DFT results

crystal & case & theory & remark & avg. Bader charge (bonded O neighbors, pre-kick) [e] \\
\hline
OH-terminated a-InGaZnO$_{4}$, reconstructed, with 5.2 Cl/nm² substituted for OH & recoil ejection of GaCl from the surface, kick along the outward normal to the group GaCl as a whole with ligands that it shared with its neighbours, which has 3 Ga-O and 1 Cl-In bonds to the surface and whose Ga lies 3.27 Å below the highest atom, 1.16 nm² cell at 0 K & DFT-r2SCAN & a learned potential made the glass & -1.27 \\
aminated monoclinic HfO2(001), with 3.8 bridging NH2 and 3.8 bridging OH per nm², then modified (added HCl: 1.9 per nm²) & recoil ejection of HfCl from the surface, kick along the outward normal to the entire HfCl group with the ligands it shares with neighbours, 6 Hf–O and 1 Cl–Hf surface bonds, Hf 3.18 Å beneath the top atom, cell area 1.06 nm², 0 K & DFT-r2SCAN & - & -1.31 \\